Calculated properties

Compound & System & Theory & Remark & Segregation energy from the film's middle (negative if favorable) [eV per Ge] \\
\hline
vacuum-separated Hf$_{0.5}$Zr$_{0.5}$O$_{2}$ (100) slab containing 6 cation planes and constructed from the non-centrosymmetric orthorhombic structure (space group Pca2_1) & polar axis c, Hf and Zr in alternate planes, 1×2 cell, bare, doped with 1 Ge for Hf per 51 Å² cell, dopants in the second cation layer at the face with the lower vacuum level before doping & one-shot HSE06 on r2SCAN+rVV10 orbitals and geometries & the same calculation in r2SCAN+rVV10 missed its lab check; includes the doped film's leaving its phase with the dopants in the middle & -0.085 \\